Within r2SCAN+rVV10, MnVTe4 [P2/m, monoclinic] is found to have an exfoliation energy of 23.9 meV/Å², an exfoliation energy of 101 meV/atom, a layer states at Fermi level of 0.30 per eV per atom, a layer work function of 5.10 eV and a layer net moment of 4.47 μB per formula unit.